First-principles data

monoclinic Mo3Al8 [C2/m] by HSE12s → average DOS within approximately ±0.4 eV of the Fermi level 0.080 states/eV per atom
C54 TiSi2 [Fddd], Lu_Ti center, 1 in 12 by r2SCAN+SOC → average DOS within approximately ±0.4 eV of the Fermi level 0.366 states/eV per atom
triclinic Ru3Ir2Cu2Al3 [P-1] by BEEF-vdW → average DOS within approximately ±0.4 eV of the Fermi level 0.908 states/eV per atom
YPdGa2Al4 [P4/mmm], neutral Al-on-Y antisite, 32-atom cell by r2SCAN → average DOS within approximately ±0.4 eV of the Fermi level 0.258 states/eV per atom